Relaxed structures from a DFT study of W at the coincidence interface of Ir(111) with Ta-terminated WC-type TaN(0001)

They can include metastable forms and reference structures, such as a clean host or a free molecule. Learned potentials proposed many of the starting structures, and made any amorphous part.

A periodic cell (Ir95N39Ta52W), relaxed in r2SCAN with the first 42 atoms held:
187
Lattice="10.8748 0 0 -5.4374 9.4178 0 -5.4374 3.1393 24.319" pbc="T T T"
N 0.795 2.905 20.418
N 3.692 3.577 20.423
N -1.303 5.081 20.423
N 1.629 5.771 20.401
N -6.347 6.482 20.418
N -0.437 7.926 20.418
N 2.497 8.655 20.423
N -4.267 4.31 20.462
N -3.405 7.219 20.454
N -5.475 9.406 20.454
N -2.546 10.105 20.454
N 0.405 10.814 20.462
N -7.564 11.607 20.462
Ta 5.283 3.018 21.908
Ta -2.583 3.983 21.908
Ta 0.355 4.648 21.879
Ta 3.238 5.229 21.879
Ta -4.751 5.972 21.906
Ta -1.693 6.804 21.905
Ta 1.294 7.435 21.879
Ta -6.691 8.131 21.905
Ta -3.809 8.91 21.89
Ta -0.793 9.563 21.906
Ta -8.689 10.312 21.908
Ta -5.882 11.196 21.906
Ta -3.043 11.796 21.905
Ir 1.629 5.771 24.042
Ir 0.355 3.316 24.122
Ir 3.125 3.526 24.098
Ir -1.063 5.597 24.098
Ir -6.483 5.896 24.122
Ir -5.123 8.137 24.125
Ir 0.139 8.101 24.122
Ir -8.05 8.189 24.098
Ir -2.482 8.158 24.125
Ir -3.821 10.435 24.125
Ir -3.694 5.772 24.177
Ir -6.584 10.38 24.177
Ir -1.148 10.579 24.177
Ir -2.432 3.304 24.312
Ir -5.079 3.487 24.312
Ir -9.352 10.521 24.312
Ir 3.025 1.807 2.128
Ir 5.733 1.827 2.093
Ir 0.287 1.901 2.134
Ir 8.431 1.879 2.093
Ir -1.117 4.22 2.102
Ir 1.651 4.201 2.089
Ir 4.345 4.169 2.101
Ir 7.037 4.19 2.094
Ir -2.502 6.545 2.128
Ir 0.258 6.538 2.089
Ir 5.652 6.544 2.135
Ir 2.978 6.575 2.088
Ir -1.052 8.869 2.135
Ir 1.658 8.925 2.101
Ir 4.364 8.963 2.128
Ir -3.809 8.91 2.203
Ir -1.097 1.092 4.304
Ir 4.377 1.054 4.304
Ir 7.08 1.058 4.313
Ir -2.452 3.431 4.313
Ir 0.273 3.438 4.323
Ir 2.984 3.414 4.326
Ir 5.696 3.408 4.313
Ir -3.83 5.75 4.304
Ir -1.089 5.777 4.325
Ir 1.629 5.772 4.308
Ir 4.327 5.764 4.323
Ir 0.286 8.113 4.324
Ir 2.993 8.123 4.326
Ir 1.63 1.072 4.358
Ir -5.177 8.122 4.358
Ir -2.442 8.12 4.358
Ir -1.091 2.622 6.528
Ir 4.327 2.643 6.524
Ir 7.067 2.633 6.513
Ir -2.43 5 6.525
Ir 5.717 4.992 6.527
Ir 0.26 9.703 6.527
Ir 2.989 9.673 6.524
Ir 1.613 2.651 6.553
Ir 0.273 4.989 6.567
Ir 2.984 4.991 6.566
Ir -1.068 7.347 6.553
Ir 1.627 7.336 6.566
Ir 4.34 7.32 6.552
Ir -3.796 7.356 6.565
Ir -5.162 9.679 6.565
Ir -2.468 9.7 6.565
Ir 8.418 1.796 8.697
Ir 2.949 1.851 8.747
Ir 5.666 1.881 8.697
Ir 7.115 4.223 8.697
Ir -2.429 6.591 8.747
Ir 4.364 8.876 8.747
Ir 0.255 1.798 8.768
Ir -1.063 4.173 8.751
Ir 1.638 4.196 8.793
Ir 4.36 4.24 8.752
Ir 0.26 6.552 8.794
Ir 2.988 6.567 8.793
Ir 5.756 6.569 8.768
W -3.809 8.911 8.788
Ir -1.125 8.95 8.769
Ir 1.589 8.903 8.752
Ir -2.419 3.325 10.87
Ir 5.77 3.492 10.871
Ir 1.534 10.499 10.87
Ir -3.69 5.742 11.015
Ir -6.613 10.394 11.014
Ir -1.123 10.598 11.014
Ir 0.333 3.36 11.056
Ir 3.077 3.524 11.087
Ir -1.044 5.642 11.086
Ir 4.366 5.857 11.057
Ir -5.145 8.102 11.055
Ir 0.186 8.101 11.06
Ir -2.44 8.159 11.053
Ir 2.851 8.151 11.088
Ir -3.842 10.474 11.053
Ir 1.629 5.772 11.183
Ta -0.452 1.776 13.288
Ta 2.408 2.382 13.302
Ta 5.294 3.022 13.285
Ta -2.585 3.974 13.284
Ta 0.35 4.647 13.327
Ta 3.242 5.228 13.328
Ta -4.746 5.969 13.288
Ta -1.696 6.792 13.302
Ta 1.292 7.441 13.328
Ta 4.174 8.142 13.302
Ta -3.809 8.912 13.278
Ta -0.792 9.573 13.289
Ta 2.178 10.32 13.285
N -2.122 2.185 14.739
N -4.265 4.317 14.739
N -3.409 7.22 14.734
N -5.474 9.409 14.734
N -2.545 10.103 14.734
N 0.398 10.813 14.74
N 0.796 2.904 14.779
N 3.693 3.576 14.776
N -1.306 5.081 14.776
N 1.628 5.771 14.8
N 4.527 6.484 14.779
N -0.438 7.926 14.78
N 2.497 8.658 14.776
Ta 2.468 2.382 16.167
Ta 5.392 3.103 16.161
Ta -2.564 3.847 16.161
Ta 0.369 4.57 16.179
Ta 3.298 5.282 16.179
Ta -4.659 6.009 16.163
Ta -1.727 6.739 16.167
Ta 1.218 7.462 16.179
Ta -6.731 8.193 16.168
Ta -3.809 8.91 16.153
Ta -0.871 9.626 16.164
Ta 2.058 10.364 16.161
Ta -5.897 11.097 16.163
N 0.793 2.872 17.599
N 3.724 3.583 17.599
N -4.236 4.317 17.599
N -1.315 5.051 17.599
N 1.629 5.771 17.6
N -6.318 6.497 17.599
N -3.4 7.22 17.596
N -0.464 7.944 17.599
N 2.476 8.68 17.599
N -5.478 9.401 17.596
N -2.55 10.11 17.596
N 0.382 10.837 17.599
N -7.573 11.576 17.598
Ta 5.391 3.102 19.038
Ta -2.564 3.847 19.038
Ta 0.369 4.57 19.022
Ta 3.298 5.281 19.023
Ta -4.658 6.008 19.033
Ta -1.726 6.739 19.031
Ta 1.218 7.462 19.023
Ta -6.731 8.192 19.031
Ta -3.809 8.91 19.033
Ta -0.871 9.626 19.033
Ta -8.816 10.364 19.038
Ta -5.898 11.097 19.033
Ta -2.97 11.8 19.031

A periodic cell (Ir95N39Ta52W), relaxed in r2SCAN with the first 42 atoms held:
187
Lattice="10.8748 0 0 -5.4374 9.4178 0 -5.4374 3.1393 24.319" pbc="T T T"
N 0.795 2.905 20.418
N 3.692 3.577 20.423
N -1.303 5.081 20.423
N 1.629 5.771 20.401
N -6.347 6.482 20.418
N -0.437 7.926 20.418
N 2.497 8.655 20.423
N -4.267 4.31 20.462
N -3.405 7.219 20.454
N -5.475 9.406 20.454
N -2.546 10.105 20.454
N 0.405 10.814 20.462
N -7.564 11.607 20.462
Ta 5.283 3.018 21.908
Ta -2.583 3.983 21.908
Ta 0.355 4.648 21.879
Ta 3.238 5.229 21.879
Ta -4.751 5.972 21.906
Ta -1.693 6.804 21.905
Ta 1.294 7.435 21.879
Ta -6.691 8.131 21.905
Ta -3.809 8.91 21.89
Ta -0.793 9.563 21.906
Ta -8.689 10.312 21.908
Ta -5.882 11.196 21.906
Ta -3.043 11.796 21.905
Ir 1.629 5.771 24.042
Ir 0.355 3.316 24.122
Ir 3.125 3.526 24.098
Ir -1.063 5.597 24.098
Ir -6.483 5.896 24.122
Ir -5.123 8.137 24.125
Ir 0.139 8.101 24.122
Ir -8.05 8.189 24.098
Ir -2.482 8.158 24.125
Ir -3.821 10.435 24.125
Ir -3.694 5.772 24.177
Ir -6.584 10.38 24.177
Ir -1.148 10.579 24.177
Ir -2.432 3.304 24.312
Ir -5.079 3.487 24.312
Ir -9.352 10.521 24.312
Ir 3.029 1.809 2.129
Ir 5.733 1.827 2.096
Ir 0.285 1.904 2.131
Ir 8.429 1.882 2.095
Ir -1.119 4.219 2.099
Ir 1.654 4.202 2.086
Ir 4.349 4.168 2.1
Ir 7.037 4.19 2.096
Ir -2.503 6.542 2.129
Ir 0.257 6.539 2.093
Ir 5.655 6.543 2.137
Ir 2.979 6.576 2.086
Ir -1.051 8.872 2.135
Ir 1.658 8.93 2.097
Ir 4.363 8.964 2.128
Ir -3.806 8.91 2.196
Ir 4.364 1.046 4.332
Ir -1.081 1.084 4.327
Ir 7.081 1.056 4.314
Ir -2.447 3.434 4.315
Ir 0.276 3.433 4.299
Ir 2.982 3.421 4.326
Ir 5.697 3.411 4.313
Ir -3.824 5.769 4.332
Ir -1.082 5.78 4.328
Ir 1.629 5.774 4.311
Ir 4.324 5.766 4.323
Ir -2.45 8.125 4.332
Ir 0.29 8.11 4.325
Ir 3.002 8.131 4.301
Ir 1.632 1.075 4.352
Ir -5.177 8.123 4.355
Ir -1.085 2.63 6.527
Ir 7.073 2.633 6.51
Ir 1.613 2.653 6.549
Ir 4.325 2.651 6.53
Ir -2.424 4.995 6.527
Ir 5.713 4.994 6.534
Ir -3.79 7.341 6.547
Ir 4.339 7.326 6.55
Ir -2.452 9.703 6.544
Ir 0.27 9.704 6.527
Ir 2.985 9.667 6.522
Ir 0.28 5.004 6.577
Ir 2.982 4.995 6.562
Ir -1.056 7.342 6.571
Ir 1.621 7.33 6.574
Ir -5.173 9.691 6.552
Ir 8.416 1.803 8.697
Ir 2.962 1.86 8.745
Ir 5.671 1.884 8.695
Ir 7.117 4.218 8.697
Ir -2.406 6.572 8.747
Ir -3.802 8.907 8.749
Ir 4.349 8.877 8.744
Ir 0.252 1.819 8.765
Ir -1.057 4.186 8.755
Ir 1.636 4.217 8.8
Ir 4.359 4.246 8.752
W 0.259 6.554 8.812
Ir 2.97 6.567 8.799
Ir 5.749 6.56 8.77
Ir -1.105 8.941 8.761
Ir 1.579 8.895 8.754
Ir -2.418 3.322 10.879
Ir 5.774 3.495 10.873
Ir 1.536 10.508 10.872
Ir -3.685 5.741 11.013
Ir -5.125 8.104 11.049
Ir 0.199 8.123 11.03
Ir -6.607 10.398 10.997
Ir -3.838 10.463 11.048
Ir -1.117 10.598 11.004
Ir 0.343 3.353 11.08
Ir 3.09 3.532 11.091
Ir -1.047 5.622 11.08
Ir 4.371 5.867 11.069
Ir -2.437 8.17 11.073
Ir 2.848 8.161 11.097
Ir 1.645 5.766 11.161
Ta -0.452 1.766 13.288
Ta 2.393 2.372 13.292
Ta 5.29 3.018 13.285
Ta -2.589 3.967 13.288
Ta 0.345 4.651 13.329
Ta 3.245 5.219 13.329
Ta -4.742 5.972 13.289
Ta -1.702 6.81 13.294
Ta 1.291 7.436 13.325
Ta 4.189 8.133 13.293
Ta -3.809 8.913 13.285
Ta -0.807 9.572 13.292
Ta 2.178 10.309 13.284
N -2.124 2.181 14.737
N -4.268 4.314 14.739
N -3.409 7.219 14.734
N -5.476 9.405 14.737
N -2.549 10.103 14.736
N 0.395 10.81 14.738
N 0.792 2.901 14.778
N 3.694 3.574 14.776
N -1.307 5.077 14.776
N 1.627 5.77 14.799
N 4.528 6.48 14.78
N -0.443 7.925 14.78
N 2.494 8.653 14.774
Ta 2.466 2.381 16.166
Ta 5.39 3.101 16.161
Ta -2.565 3.844 16.16
Ta 0.368 4.568 16.179
Ta 3.297 5.28 16.179
Ta -4.659 6.007 16.164
Ta -1.727 6.737 16.166
Ta 1.216 7.46 16.178
Ta -6.733 8.19 16.166
Ta -3.811 8.909 16.156
Ta -0.873 9.624 16.164
Ta 2.056 10.362 16.16
Ta -5.899 11.094 16.163
N 0.792 2.871 17.599
N 3.723 3.581 17.599
N -4.237 4.316 17.599
N -1.316 5.049 17.599
N 1.628 5.77 17.6
N -6.319 6.495 17.599
N -3.4 7.218 17.596
N -0.465 7.943 17.599
N 2.475 8.678 17.599
N -5.48 9.4 17.597
N -2.551 10.109 17.597
N 0.381 10.836 17.599
N -7.574 11.575 17.598
Ta 5.391 3.102 19.038
Ta -2.565 3.846 19.037
Ta 0.368 4.569 19.022
Ta 3.298 5.28 19.022
Ta -4.658 6.008 19.033
Ta -1.726 6.739 19.03
Ta 1.218 7.462 19.022
Ta -6.731 8.191 19.03
Ta -3.81 8.91 19.033
Ta -0.872 9.626 19.033
Ta -8.817 10.364 19.037
Ta -5.899 11.096 19.033
Ta -2.971 11.8 19.03

A periodic cell (Ir95N39Ta52W), relaxed in r2SCAN with the first 42 atoms held:
187
Lattice="10.8748 0 0 -5.4374 9.4178 0 -5.4374 3.1393 24.319" pbc="T T T"
N 0.795 2.905 20.418
N 3.692 3.577 20.423
N -1.303 5.081 20.423
N 1.629 5.771 20.401
N -6.347 6.482 20.418
N -0.437 7.926 20.418
N 2.497 8.655 20.423
N -4.267 4.31 20.462
N -3.405 7.219 20.454
N -5.475 9.406 20.454
N -2.546 10.105 20.454
N 0.405 10.814 20.462
N -7.564 11.607 20.462
Ta 5.283 3.018 21.908
Ta -2.583 3.983 21.908
Ta 0.355 4.648 21.879
Ta 3.238 5.229 21.879
Ta -4.751 5.972 21.906
Ta -1.693 6.804 21.905
Ta 1.294 7.435 21.879
Ta -6.691 8.131 21.905
Ta -3.809 8.91 21.89
Ta -0.793 9.563 21.906
Ta -8.689 10.312 21.908
Ta -5.882 11.196 21.906
Ta -3.043 11.796 21.905
Ir 1.629 5.771 24.042
Ir 0.355 3.316 24.122
Ir 3.125 3.526 24.098
Ir -1.063 5.597 24.098
Ir -6.483 5.896 24.122
Ir -5.123 8.137 24.125
Ir 0.139 8.101 24.122
Ir -8.05 8.189 24.098
Ir -2.482 8.158 24.125
Ir -3.821 10.435 24.125
Ir -3.694 5.772 24.177
Ir -6.584 10.38 24.177
Ir -1.148 10.579 24.177
Ir -2.432 3.304 24.312
Ir -5.079 3.487 24.312
Ir -9.352 10.521 24.312
Ir 3.028 1.809 2.128
Ir 5.731 1.829 2.093
Ir 0.284 1.902 2.134
Ir 8.432 1.882 2.093
Ir -1.121 4.223 2.096
Ir 1.652 4.204 2.088
Ir 4.347 4.171 2.102
Ir 7.033 4.194 2.096
Ir -2.505 6.546 2.128
Ir 0.258 6.542 2.086
Ir 5.653 6.546 2.137
Ir 2.979 6.578 2.089
Ir -1.053 8.873 2.14
Ir 1.657 8.929 2.098
Ir 4.363 8.965 2.13
Ir -3.808 8.91 2.199
Ir -1.085 1.087 4.329
Ir 1.62 1.089 4.332
Ir 4.361 1.051 4.331
Ir 7.089 1.068 4.29
Ir -2.45 3.433 4.312
Ir 0.274 3.445 4.319
Ir 2.983 3.42 4.327
Ir 5.696 3.411 4.315
Ir -3.827 5.771 4.331
Ir -1.086 5.768 4.301
Ir 1.627 5.778 4.31
Ir 4.325 5.768 4.32
Ir 0.286 8.117 4.323
Ir 2.988 8.127 4.326
Ir -5.176 8.127 4.359
Ir -2.439 8.123 4.356
Ir -1.091 2.633 6.534
Ir 7.066 2.631 6.505
Ir 4.329 2.659 6.525
Ir -2.419 5.003 6.523
Ir 5.716 4.991 6.533
Ir -3.8 7.343 6.547
Ir -5.171 9.697 6.545
Ir 0.255 9.701 6.542
Ir 2.978 9.68 6.523
Ir 1.616 2.647 6.55
Ir 0.276 4.998 6.556
Ir 2.977 5 6.568
Ir 1.629 7.341 6.564
Ir 4.341 7.332 6.558
Ir -1.068 7.365 6.566
Ir -2.435 9.702 6.569
Ir 8.412 1.805 8.697
Ir 2.965 1.858 8.739
Ir 5.658 1.877 8.699
Ir -1.061 4.187 8.747
Ir 4.36 4.244 8.75
Ir 7.115 4.222 8.701
Ir -2.42 6.594 8.741
Ir -3.793 8.914 8.749
Ir 4.35 8.884 8.748
Ir 0.254 1.811 8.768
Ir 1.639 4.207 8.796
Ir 0.258 6.564 8.793
Ir 2.983 6.575 8.796
Ir 5.753 6.565 8.769
Ir 1.57 8.91 8.76
W -1.113 8.953 8.788
Ir -2.418 3.338 10.864
Ir 5.772 3.509 10.883
Ir 1.532 10.521 10.883
Ir -3.688 5.752 11.011
Ir 0.192 8.117 11.049
Ir -2.457 8.168 11.044
Ir -6.611 10.404 10.998
Ir -1.12 10.618 11.002
Ir 0.337 3.366 11.051
Ir 3.081 3.536 11.082
Ir -1.036 5.65 11.095
Ir 4.363 5.877 11.064
Ir -5.131 8.11 11.062
Ir 2.843 8.162 11.093
Ir -3.843 10.47 11.067
Ir 1.632 5.784 11.184
Ta -0.45 1.768 13.287
Ta 2.398 2.372 13.293
Ta 5.295 3.015 13.288
Ta -2.586 3.974 13.283
Ta 0.348 4.645 13.325
Ta 3.246 5.218 13.328
Ta -4.741 5.975 13.29
Ta -1.702 6.798 13.3
Ta 1.297 7.432 13.332
Ta 4.185 8.131 13.297
Ta -3.822 8.913 13.289
Ta -0.807 9.555 13.287
Ta 2.183 10.306 13.286
N -2.123 2.179 14.737
N -4.265 4.312 14.738
N -3.41 7.218 14.738
N -5.474 9.403 14.739
N -2.548 10.1 14.736
N 0.4 10.804 14.735
N 0.794 2.898 14.778
N 3.697 3.572 14.776
N -1.307 5.075 14.775
N 1.629 5.767 14.798
N 4.529 6.479 14.781
N -0.441 7.921 14.784
N 2.495 8.649 14.777
Ta 2.468 2.38 16.166
Ta 5.392 3.099 16.16
Ta -2.564 3.842 16.159
Ta 0.369 4.566 16.178
Ta 3.299 5.277 16.179
Ta -4.659 6.005 16.164
Ta -1.727 6.735 16.168
Ta 1.216 7.458 16.18
Ta -6.732 8.188 16.168
Ta -3.81 8.908 16.157
Ta -0.872 9.623 16.162
Ta 2.057 10.36 16.16
Ta -5.899 11.094 16.163
N 0.793 2.87 17.598
N 3.724 3.58 17.599
N -4.236 4.314 17.599
N -1.315 5.048 17.599
N 1.628 5.768 17.6
N -6.318 6.494 17.599
N -3.4 7.217 17.598
N -0.464 7.942 17.599
N 2.476 8.677 17.6
N -5.479 9.399 17.597
N -2.549 10.108 17.597
N 0.382 10.834 17.598
N -7.574 11.574 17.598
Ta 5.391 3.101 19.037
Ta -2.564 3.845 19.037
Ta 0.369 4.569 19.022
Ta 3.298 5.279 19.023
Ta -4.658 6.007 19.034
Ta -1.726 6.738 19.031
Ta 1.218 7.461 19.023
Ta -6.731 8.19 19.031
Ta -3.809 8.909 19.033
Ta -0.871 9.625 19.033
Ta -8.817 10.363 19.037
Ta -5.898 11.095 19.033
Ta -2.97 11.799 19.03

A periodic cell (Ir95N39Ta52W), relaxed in r2SCAN with the first 42 atoms held:
187
Lattice="10.8748 0 0 -5.4374 9.4178 0 -5.4374 3.1393 24.319" pbc="T T T"
N 0.795 2.905 20.418
N 3.692 3.577 20.423
N -1.303 5.081 20.423
N 1.629 5.771 20.401
N -6.347 6.482 20.418
N -0.437 7.926 20.418
N 2.497 8.655 20.423
N -4.267 4.31 20.462
N -3.405 7.219 20.454
N -5.475 9.406 20.454
N -2.546 10.105 20.454
N 0.405 10.814 20.462
N -7.564 11.607 20.462
Ta 5.283 3.018 21.908
Ta -2.583 3.983 21.908
Ta 0.355 4.648 21.879
Ta 3.238 5.229 21.879
Ta -4.751 5.972 21.906
Ta -1.693 6.804 21.905
Ta 1.294 7.435 21.879
Ta -6.691 8.131 21.905
Ta -3.809 8.91 21.89
Ta -0.793 9.563 21.906
Ta -8.689 10.312 21.908
Ta -5.882 11.196 21.906
Ta -3.043 11.796 21.905
Ir 1.629 5.771 24.042
Ir 0.355 3.316 24.122
Ir 3.125 3.526 24.098
Ir -1.063 5.597 24.098
Ir -6.483 5.896 24.122
Ir -5.123 8.137 24.125
Ir 0.139 8.101 24.122
Ir -8.05 8.189 24.098
Ir -2.482 8.158 24.125
Ir -3.821 10.435 24.125
Ir -3.694 5.772 24.177
Ir -6.584 10.38 24.177
Ir -1.148 10.579 24.177
Ir -2.432 3.304 24.312
Ir -5.079 3.487 24.312
Ir -9.352 10.521 24.312
Ir 3.026 1.805 2.127
Ir 5.733 1.826 2.094
Ir 0.283 1.899 2.135
Ir 8.428 1.88 2.092
Ir -1.121 4.219 2.101
Ir 1.65 4.203 2.086
Ir 4.347 4.169 2.1
Ir 7.034 4.19 2.096
Ir -2.505 6.542 2.13
Ir 0.255 6.539 2.087
Ir 5.654 6.543 2.137
Ir 2.978 6.576 2.085
Ir -1.054 8.869 2.136
Ir 1.656 8.927 2.104
Ir 4.362 8.964 2.127
Ir -3.809 8.909 2.201
Ir -1.077 1.09 4.308
Ir 4.354 1.054 4.306
Ir 7.078 1.055 4.316
Ir -2.451 3.429 4.314
Ir 0.272 3.44 4.32
Ir 2.982 3.416 4.323
Ir 5.694 3.405 4.315
Ir -3.83 5.766 4.33
Ir -1.086 5.778 4.324
Ir 1.629 5.763 4.288
Ir 4.323 5.765 4.322
Ir 0.289 8.114 4.324
Ir 2.988 8.123 4.323
Ir 1.63 1.075 4.356
Ir -5.184 8.124 4.359
Ir -2.438 8.122 4.36
Ir -1.097 2.622 6.529
Ir 4.324 2.645 6.524
Ir 7.064 2.636 6.504
Ir -2.421 4.995 6.531
Ir 5.705 4.988 6.532
Ir -5.183 9.692 6.547
Ir -2.45 9.707 6.548
Ir 2.971 9.666 6.536
Ir 1.611 2.65 6.558
Ir 0.28 4.992 6.557
Ir 2.974 4.997 6.555
Ir -3.8 7.344 6.553
Ir -1.072 7.347 6.551
Ir 1.623 7.345 6.578
Ir 4.339 7.324 6.552
Ir 0.28 9.694 6.553
Ir 8.398 1.789 8.7
Ir 2.959 1.859 8.745
Ir 5.669 1.885 8.693
Ir 4.358 4.241 8.748
Ir 7.112 4.216 8.694
Ir -2.426 6.58 8.745
Ir 4.327 8.88 8.75
Ir 0.24 1.808 8.768
Ir -1.066 4.171 8.751
Ir 1.636 4.207 8.794
Ir 0.26 6.564 8.793
Ir 2.977 6.579 8.796
Ir 5.743 6.564 8.767
Ir -3.815 8.914 8.754
W 1.586 8.907 8.785
Ir -1.097 8.952 8.772
Ir -2.428 3.327 10.871
Ir 5.769 3.501 10.873
Ir 1.516 10.516 10.895
Ir -3.698 5.746 11.002
Ir -6.628 10.395 11.026
Ir -3.854 10.461 11.049
Ir -1.125 10.603 11.013
Ir 0.327 3.358 11.054
Ir 3.078 3.529 11.076
Ir -1.049 5.634 11.082
Ir 4.365 5.859 11.059
Ir -5.139 8.104 11.06
Ir 0.166 8.071 11.065
Ir 2.857 8.131 11.054
Ir -2.45 8.173 11.061
Ir 1.625 5.773 11.195
Ta -0.439 1.768 13.291
Ta 2.403 2.374 13.29
Ta 5.295 3.022 13.286
Ta -2.583 3.979 13.283
Ta 0.347 4.652 13.326
Ta 3.244 5.226 13.326
Ta -4.74 5.979 13.288
Ta -1.702 6.803 13.294
Ta 1.301 7.449 13.33
Ta -6.682 8.148 13.298
Ta -3.803 8.916 13.285
Ta -0.79 9.574 13.288
Ta 2.195 10.3 13.296
N -2.118 2.185 14.737
N -4.263 4.318 14.736
N -3.405 7.223 14.737
N -5.472 9.405 14.738
N -2.544 10.105 14.735
N 0.402 10.812 14.738
N 0.798 2.904 14.78
N 3.697 3.578 14.774
N -1.303 5.08 14.777
N 1.63 5.773 14.798
N 4.532 6.485 14.779
N -0.437 7.928 14.779
N 2.498 8.66 14.784
Ta 2.47 2.384 16.165
Ta 5.394 3.104 16.159
Ta -2.562 3.847 16.159
Ta 0.372 4.571 16.178
Ta 3.301 5.283 16.178
Ta -4.656 6.009 16.163
Ta -1.724 6.74 16.166
Ta 1.218 7.463 16.18
Ta -6.729 8.192 16.168
Ta -3.807 8.911 16.156
Ta -0.869 9.627 16.163
Ta 2.06 10.366 16.163
Ta -5.895 11.098 16.164
N 0.795 2.873 17.599
N 3.725 3.583 17.599
N -4.234 4.318 17.598
N -1.313 5.051 17.599
N 1.63 5.772 17.6
N -6.317 6.497 17.599
N -3.398 7.22 17.597
N -0.463 7.945 17.599
N 2.477 8.68 17.601
N -5.477 9.401 17.597
N -2.548 10.111 17.596
N 0.383 10.838 17.599
N -7.572 11.578 17.599
Ta 5.392 3.103 19.037
Ta -2.564 3.847 19.037
Ta 0.37 4.57 19.022
Ta 3.299 5.281 19.022
Ta -4.657 6.008 19.033
Ta -1.725 6.739 19.03
Ta 1.219 7.463 19.023
Ta -6.73 8.192 19.031
Ta -3.808 8.911 19.033
Ta -0.871 9.627 19.033
Ta -8.816 10.365 19.038
Ta -5.897 11.097 19.033
Ta -2.969 11.8 19.03
